Simulation summary

With r2SCAN+rVV10, we obtain for the (102) face of ordered Mg₀.₈Zn₀.₂S (P2/m) a surface energy σ of 0.66 J/m2.